Simulation summary

| Compound | Symmetry | Case | Functional | Remark | Result |
|---|---|---|---|---|---|
| breakup of surface-bound Ru(PF3)5 into adsorbed Ru(PF3)4 and PF3 fragments on the (0001) face of ruthenium already carrying 5.7 NH per square nanometer | - | simulation cell of 1.59 nm² in the surface plane | optB88-vdW//rev-vdW-DF2 | the same calculation in rev-vdW-DF2 missed its lab check on clean surfaces' barriers; only an estimate, as no saddle converged; the clean surface's value is doubtful | TS energy shift, covered minus clean surface, gas-referenced 0.41 eV |
| rutile stannic oxide | P4_2/mnm, No. 136 | gold substitutional on tin, global-minimum configuration found for each charge state | r2SCAN | the spin is unsure; not checked against measurements | relaxation volume in charge state -1 with the Fermi level at the valence band maximum 5.7 Å^3; relaxation volume (charge state -1, electron reservoir at the CBM) -2.9 Å^3 |
| non-crystalline SiO2 bearing 4.1 fluorine atoms per nm² | - | etch step (*O)3SiF + HCl(g) → (*O)2SiClF + *OH (HCl breaking the Si-O back bond), site: Si, initial bonds: F 1.56 Å, O 1.61 Å, O 1.62 Å, O 1.64 Å, bond broken: 1.64 Å, cell area: 1.45 nm² | HSE06-D3(BJ)//r2SCAN+rVV10 with a CCSD(T) cluster correction | not checked against measurements; one patch of a glass that a learned potential made; one site of one small amorphous model; the surface is metastable, as it has a lower form | reactant adsorption energy (negative if bound) -0.30 eV; E(product) − E(separated reactants) -0.60 eV |
| B-niobia | C2/c, No. 15 | calcium substitutional on niobium | r2SCAN | - | calcium displacement from the lattice site in the -1 charge state 0.05 angstrom |
| amorphous In-Zn oxide (In:Zn = 1:5) | - | Zn atom (bonded to 4 O; 2.99 Å from the defect) at interstitial H (charge -1; as a hydroxyl; nearest metals Zn at 2.4 Å, Zn at 2.5 Å, Zn at 2.7 Å, Zn at 2.8 Å and Zn at 2.8 Å) | r2SCAN | not checked against measurements; a learned potential made the glass; it may ionize in a larger cell; metals trap two of the electrons, and in HSE06 such forms are almost never as stable as charge +1; without the cell's charged background, about 0.2 eV higher per unit of positive charge; with the core hole its sign may differ | initial-state ΔBE(Zn 1s) vs. the Zn mean in the defect-free film -0.35 eV; initial-state Zn 1s core-level binding energy shift relative to the same atom in the defect-free structure -0.10 eV |
| Rh (metallic rhodium) | Fm-3m, No. 225 | (111) cleavage through a layer of substitutional Nb on Rh sites, 1 Nb per 4 primitive in-plane unit cells (planar density 4.0 × 10¹⁴ cm⁻²), electrically neutral cell, fracture plane between layers initially 2.19 Å apart | r2SCAN+rVV10 on r2SCAN geometries | not checked against measurements; r2SCAN probably overstates the clean faces' magnetism | change in the work of rigid separation from the pure host value, per niobium atom 0.41 eV; peak cohesive stress in unrelaxed cleavage, approximated by the stress at r2SCAN's peak-stress opening 37.7 GPa; relative change in maximum cleavage stress with respect to the pristine crystal, estimated at the separation where the r²SCAN traction peaks 1.6 % |
| SiH4* + Br* → SiH3* + HBr* on Mo3Si(110) (Si termination, precovered with 7.4 Br per nm²) | - | simulation cell of 1.35 nm² in the surface plane | RPBE//rev-vdW-DF2 | the barrier may be too high, as the path starts above the reactants' lowest state; the layer rearranges into a higher form than its reference, and a lower one may exist; only an estimate, as no saddle converged | energy barrier measured from the isolated adsorbed reactants 4.14 eV |
| interstitial H at the coincidence interface of NiAl(110) with N-terminated wurtzite AlN(000-1) | - | one solute atom per 0.93 nm², matched at 8:11 surface cells, rotated by 12.4°, AlN strained by 3.7% and -2.7% | PBEsol | not checked against measurements; an idealized interface, with no sites tried inside the AlN | E_seg at the most stable site, relative to a bulk NiAl interstitial site (negative = bound) -0.81 eV |
| MgO (magnesia) | - | osmium substitutional on magnesium, charge +2, spin 1, about D4h symmetry, nucleus: O with 1 Os at 2.05 Å and 5 Mg at 2.14 to 2.21 Å, 2.05 Å from the atom with the most spin, mean of 4 alike | PBEsol on HSE06 geometries | - | isotropic part of the ¹⁷O hyperfine tensor -0.82 MHz; uniaxial hyperfine constant b of the oxygen-17 nucleus (A∥ = a + 2b) -4.79 MHz; electric quadrupole interaction constant eQV_zz/h of O-17 -4.30 MHz; Voronoi spin population of the atom 0.059 electrons |
| the reaction CH3CH2I* → C2H5* + I* on Ir(111) precovered with 1.9 (MeCp) per nm² | - | 1.61 nm² cell | r2SCAN+rVV10//rev-vdW-DF2 | the same calculation in rev-vdW-DF2 missed its lab check on clean surfaces' barriers; the clean surface's cell may differ in width; further bonds break past the saddle | TS energy shift, covered minus clean surface, gas-referenced 0.44 eV |
| α-aluminium oxide | - | carbon–zinc complex (C_Al–Zn_Al), charge +3, spin 3/2, about C3 symmetry, nucleus: Al with 6 O at 1.81 to 2.03 Å, 1.93 Å from the atom with the most spin, mean of 3 alike | HSE06 | a state with opposed spins is lower; the ground state is unsure; the isotropic part lacks core polarization | isotropic component of the aluminum-27 hyperfine interaction -7.69 MHz; axial part b of the aluminum-27 hyperfine interaction (A∥ = A_iso + 2b) 0.41 MHz |
| amorphous In-Ga-Zn-O (In:Ga:Zn = 3:1:2) | - | O atom (neighbours Ga at 1.90 Å (which has 4 O), Zn at 2.06 Å (4 O), In at 2.10 Å (6 O), In at 2.45 Å (6 O); 3.74 Å from the defect) at interstitial H (charge -1; as H on metal; nearest metals Zn at 1.7 Å, In at 1.8 Å, In at 2.8 Å, In at 2.8 Å and Ga at 3.4 Å) | r2SCAN | not checked against measurements; a learned potential made the glass; usually not the lowest form at this charge; without the cell's charged background, about 0.2 eV higher per unit of positive charge; with the core hole its sign may differ | initial-state ΔBE(O 1s) vs. the O mean in the defect-free film -0.27 eV; initial-state O 1s core-level binding energy shift relative to the same atom in the defect-free structure -0.50 eV |
| (2×1)-reconstructed silicon (100) surface with one fluorine atom bonded to each dimer atom | - | one impact of a neutral 50 eV Ar atom, incident at 55° from the normal, on a line that passes 1.84 Å from F 1.5 Å above the top and 1.23 Å from F 1.5 Å above the top, slab at 0 K | r2SCAN molecular dynamics | not checked against measurements; one trajectory, not a mean | kinetic energy of the scattered Ar 0.74 eV; kinetic energy of reflected argon normalised to its impact energy (E/E0) 1.5 %; kinetic energy of the F ejected from the front 3.81 eV; exit angle of the F ejected from the front (from the normal) 59 degrees; Ar reflection angle (from the surface normal) 24 °; scattering angle θ of reflected argon (from the direction of incidence) 102 ° |
| near-interfacial nitrogen vacancy in the HfO2/GaN(0001) system | - | 0.9 Å inside GaN from its N-polar (000-1) interface with HfO2 (interface 2), bonded to 3 Ga and 1 Hf | HSE06 | one site in one model; this method missed its lab check | effective correlation energy U_eff at charge state 0 -0.21 eV; effective correlation energy U_eff at charge state -1 1.10 eV; effective correlation energy U_eff at charge state -2 -0.38 eV |
| InAl3P4 | P-43m | Rh on Al's site, an ordered alloy | r2SCAN with HSE06 band edges | less sure for a partly filled d or f shell; the host's gap may be too narrow | (1+/0) donor level above the valence band 0.82 eV; (1+/0) donor level below the conduction band 1.59 eV; (0/1−) acceptor level above the valence band 1.60 eV; (0/1−) acceptor level below the conduction band 0.81 eV; (1−/2−) double acceptor level above the valence band 2.06 eV; (1−/2−) double acceptor level below the conduction band 0.34 eV |
| polar o-Hf0.5Zr0.5O2 with 3.12% of the cations replaced by Zn and 1.56% of the O sites left vacant as compensation | - | -2% biaxial strain relative to the polar phase's (111) plane, lowest-energy orientation for this phase, one Zr16Hf15ZnO63 SQS cell | HSE06 on r2SCAN+rVV10 geometries | not checked against measurements | theoretical electronic band gap (counting any defect levels) 5.17 eV |
| the aqueous cleavage of the Si-O bond of Si(OH)3-OB(OH)2 (a cluster model of borosilicate glass) by two HF | - | 3 further explicit waters, etchant at 1 mol/L, its parts already together, associative path | LC-ωPBE-D3(BJ)/SMD//B3LYP-D4 | this method missed its lab check | overall free-energy barrier ΔG‡ (25 °C, largest climb from the reactants or any earlier minimum) 59.4 kJ mol⁻¹; log₁₀(k_TST/s⁻¹) per bond (25 °C, [preassociated etchant] = 1 M) 2.4 |
| single Mo adatom on bare hexagonal La2O3(0001) | - | unreacted adsorbed state | rev-vdW-DF2 | the same calculation in r2SCAN+rVV10 missed its lab check | energy gain on adsorption of an isolated atom, E(slab) + E(free atom) − E(adatom/slab) 1.18 eV |
| aminated (001) surface of monoclinic HfO2 with 3.8 bridging NH2 and 3.8 bridging OH groups per nm² | - | surface N atom (bonded to 2 H and Hf, and to Cl of the adsorbate; 0.5 Å above the adsorbate-free surface's top heavy atom) beside intact adsorbed Cl2, θ = 0.95 nm⁻² | r2SCAN on r2SCAN+rVV10 geometries | the surface is metastable, as it has a lower form; at best metastable, as a reacted form is lower; a bond of the surface opens | ground-state q_Bader(N) -1.14 e; N Bader charge (core-hole state, incl. hole charge) -1.20 e |
| reaction Al(CH3CH(CH2)CH3)3* → Al(CH3CH(CH2)CH3)2* + CH3CH(CH2)CH3* on Al-terminated θ-CuAl2(001) precovered with 1.1 iPr-amd per nm² | - | 1.83 nm² cell, iPr-amd: N,N'-diisopropylacetamidinate | optB88-vdW//rev-vdW-DF2 | the same calculation in rev-vdW-DF2 missed its lab check on clean surfaces' barriers; an adsorbed state may be short-lived; the layer rearranges into a higher form than its reference, and a lower one may exist; the barrier may be far too high, as the top wasn't joined to the reactant; no saddle, as the path falls straight to the products | maximum energy along the proposed reaction path, relative to the adsorbed reactant 0.64 eV |
| shorted Pt(111)/w-Al0.67Sc0.33N(0001)/Pd(111) stack, listed bottom/film/top | - | 8 cation planes thick, ordered alloy with zigzag chains of the rarer cation, fcc Pt and fcc Pd strained to fit the film, abrupt single-domain model, polarized away from the top interface, planes counted from the interface that the polarization points away from | r2SCAN+rVV10 | not checked against measurements | polar cation–anion offset (out of plane, cation plane no. 1) 0.44 angstrom; polar cation–anion offset (out of plane, cation plane no. 2) 0.51 angstrom; polar cation–anion offset (out of plane, cation plane no. 3) 0.51 angstrom; polar cation–anion offset (out of plane, cation plane no. 4) 0.51 angstrom; polar cation–anion offset (out of plane, cation plane no. 5) 0.50 angstrom; polar cation–anion offset (out of plane, cation plane no. 6) 0.50 angstrom |
| NiN* + * → Ni* + N* on Al-terminated NiAl(100), with * a surface site | - | - | r2SCAN+rVV10//rev-vdW-DF2 | this method puts whole depositions too far uphill | energy change of the surface reaction, each species adsorbed on its own -0.99 eV |
| Mo (molybdenum) | Im-3m, No. 229 | periodically ordered alloy containing 1 La_Mo per 16 Mo lattice sites, uncharged Mo15La ordered cell, symmetry Pm-3m, pulled along [100] under uniaxial stress | r2SCAN | - | lateral strain in the [010] direction at 1% elongation -0.2 %; lateral strain in the [010] direction at 2.5% elongation -0.6 %; lateral strain in the [010] direction at 5% elongation -1.1 %; lateral strain in the [010] direction at 7.5% elongation -1.7 %; lateral strain in the [010] direction at 8.8% elongation -2.0 %; lateral strain in the [010] direction at 10% elongation -2.3 % |
| amorphous InGaZnO4 with a low mass density of 5.24 g cm⁻³ | - | O atom (neighbours Zn at 1.98 Å (which has 4 O), In at 2.15 Å (4 O), In at 2.20 Å (5 O), In at 2.42 Å (6 O)), 1 eV broadening applied, energies calibrated with the experimental ZnO peak, for defect-free quenched realization 5 after reorganising to a lower-energy structure | r2SCAN with a full core hole | such values missed their lab check; a learned potential made the glass | E_onset (O K-edge, σ = 0.25 Mb) 531.27 eV; O K-edge XAS centroid (528–548 eV) 538.26 eV; energy of the 1st of 3 peaks in the oxygen K-edge X-ray absorption spectrum 532.6 eV; O K-edge XAS peak position (peak 2 of 3) 537.0 eV; O K-edge absorption peak energy (3rd of 3 peaks) 543.9 eV |